DFT results

crystal	system	method	remark	result
amorphous Ga-Zn oxide (Ga:Zn = 1:1)	O atom (bonded to 2 Ga and 1 Zn; 3.82 Å from the defect) at interstitial H (charge +1; as a hydroxyl; nearest metals Zn at 2.3 Å, Zn at 2.4 Å, Zn at 2.4 Å, Zn at 2.6 Å and Ga at 3.6 Å)	DFT-r2SCAN	such values missed their lab check; a learned potential made the glass	¹⁷O NMR quadrupolar coupling parameter C_Q 5.13 MHz; asymmetry η_Q of the quadrupole coupling tensor 0.33
non-crystalline Ga-Zn oxide of metal composition Ga:Zn = 2:1	O atom (bonded to 3 Ga; 3.64 Å from the defect) (the higher in coupling of 2 such) at interstitial H (charge +1; as a hydroxyl; nearest metals Ga at 2.3 Å, Ga at 2.4 Å, Ga at 2.6 Å, Ga at 3.3 Å and Ga at 3.3 Å)	LAK on r²SCAN geometries	such values missed their lab check; a learned potential made the glass	¹⁷O NMR quadrupolar coupling parameter C_Q 4.55 MHz
amorphous InGaZnO_x (In/Ga/Zn molar ratio 1/4/1)	O atom (bonded to 1 In and 2 Ga; 3.46 Å from the defect) at an O vacancy (charge 0; the missing O was bonded to 1 In and 2 Ga; nearest metals Ga at 1.3 Å, In at 1.9 Å, Ga at 2.0 Å, Zn at 3.3 Å and Ga at 3.4 Å)	HSE06 on r²SCAN geometries	such values missed their lab check; a learned potential made the glass	¹⁷O NMR quadrupolar coupling parameter C_Q 5.66 MHz
InGaZnO4 in the amorphous state	O atom (bonded to 2 Ga and 1 Zn; 3.09 Å from the defect) at an O vacancy with one H 2.2 Å away (charge -1; as H on metal; the missing O was bonded to 1 Ga and 2 Zn; the metals nearest to the vacant site are Zn at 1.6 Å, Ga at 1.7 Å, Zn at 1.7 Å, Zn at 2.7 Å and Zn at 3.3 Å)	HSE06 on r²SCAN geometries	such values missed their lab check; a learned potential made the glass; it may ionize in a larger cell; metals trap two of the electrons, and in HSE06 such forms are almost never as stable as charge +1	¹⁷O NMR quadrupolar coupling parameter C_Q 4.57 MHz
amorphous In-Ga-Zn oxide (In:Ga:Zn = 2:1:1)	O atom (bonded to 2 In and 1 Ga; 3.85 Å from the defect) at an O vacancy holding one H (charge -1; as H on metal; the missing O was bonded to 1 Ga and 2 Zn; nearest metals Zn at 1.6 Å, Ga at 1.6 Å, Zn at 2.6 Å, Zn at 2.7 Å and Zn at 3.4 Å)	LAK on r²SCAN geometries	such values missed their lab check; a learned potential made the glass; it may ionize in a larger cell; metals trap two of the electrons, and in HSE06 such forms are almost never as stable as charge +1	¹⁷O NMR quadrupolar coupling parameter C_Q 4.54 MHz
amorphous InGaZnO_x (In/Ga/Zn molar ratio 3/2/1)	O atom (bonded to 1 In and 2 Ga at 1.82 to 2.25 Å), pristine structure from quench run 5	LAK on r²SCAN geometries	such values missed their lab check; a learned potential made the glass	¹⁷O NMR quadrupolar coupling parameter C_Q 4.95 MHz
non-crystalline In-Ga oxide of metal composition In:Ga = 1:5	O atom (bonded to 1 In and 2 Ga; 3.44 Å from the defect) at interstitial H (charge -1; as H on metal; nearest metals Ga at 1.6 Å, Ga at 1.7 Å, Ga at 2.7 Å, Ga at 3.1 Å and Ga at 3.1 Å)	DFT-r2SCAN	such values missed their lab check; a learned potential made the glass; usually not the lowest form at this charge	¹⁷O NMR quadrupolar coupling parameter C_Q 6.03 MHz; asymmetry η_Q of the quadrupole coupling tensor 0.32
amorphous InGaZnO_x (In/Ga/Zn molar ratio 2/3/1)	O atom (bonded to 1 In and 2 Ga at 1.82 to 2.38 Å), pristine structure from quench run 4	LAK on r²SCAN geometries	such values missed their lab check; a learned potential made the glass	¹⁷O NMR quadrupolar coupling parameter C_Q 5.02 MHz